Simulation summary

- H/Ge(100)-(2×1) with H-Ge-Ge-H dimers, etch step (*Ge)GeF3 + HF(g) + H2O(g) → *GeH + GeF4(g) + H2O(g) (HF breaking the last Ge-Ge back bond, with H2O as the proton's relay; once the site has reacted with 2 HF), 1.28 nm² cell: r2SCAN+rVV10 (remark: may include the relief of strain in an etched pit) new Ge-H bond length in the product 1.54 Å
- Si0.5Ge0.5(100)-(2×1), with one F on each dimer atom, etch step (*Ge)2(*SiF)GeF + H(g) → (*Ge)2GeHF + *SiF• (H• breaking the Ge-Si dimer bond, from the Ge side), 1.22 nm² cell: r2SCAN+rVV10 (remark: one random arrangement of the alloy) new Ge–H bond length in the product 1.53 Å